Simulation summary

decomposition of adsorbed CCHC(C)O to adsorbed CCHCO and adsorbed atomic carbon on the Ru(10-15) surface by r²SCAN+rVV10//rev-vdW-DF2 (remark: the same calculation in rev-vdW-DF2 missed its lab check) => activation barrier from the adsorbed reactant 1.30 eV
dissociation of adsorbed MoOCl4 into adsorbed MoOCl3 and Cl on CH3-precovered Mo(110) (7.1 CH3 per nm²), 1.12 nm² cell by rev-vdW-DF2 (remark: this method missed its lab check on clean surfaces' barriers; the layer rearranges into a higher form than its reference, and a lower one may exist; the barrier may be too high, as the path starts above the reactants' lowest state) => activation barrier from the adsorbed reactant 0.80 eV